formula; space group; functional; formation energy [eV atom⁻¹]
VAg3; Pm-3m; GGA-PBEsol; 0.36